First-principles data

rev-vdW-DF2//r²SCAN+rVV10 gives HfCp(NMe2)3 adsorbed on amorphous Si3N4 with 4.3 NH2 and 4.3 NH per nm² (intact molecule, surface coverage 0.86 nm^-2) (remark: not checked against measurements; one small patch, and a learned potential made the glass; the surface is metastable, as it has a lower form) an adsorption energy (negative if bound) of -0.88 eV.
HSE06-D3//r²SCAN+rVV10 gives NMe3 adsorbed on Si(100)-(2×1), with one OH and one H on each dimer, and every OH on the same side of the row (intact molecule, surface coverage 0.85 nm^-2) (remark: not checked against measurements) an adsorption energy (negative if bound) of -0.75 eV.